{"compound": "rock-salt SnSb", "space_group": "Fm-3m", "system": "-1% uniaxial strain along [001]", "method": "r²SCAN", "density [g/cm³]": 6.953, "mean distance to the nearest neighbour [Å]": 3.039, "shortest distance from Sb to its first shell of neighbours [Å]": 3.039, "longest distance from Sb to its first shell of neighbours [Å]": 3.074, "mean transverse strain [%]": 0.141, "measured": "unstrained SnSb (B1, Fm-3m): density = 6.94 g/cm³"}
{"compound": "CNb3P3Ta", "space_group": "R3m", "method": "MS2", "density of states within about 0.2 eV of the Fermi level [states/eV per atom]": 0.512}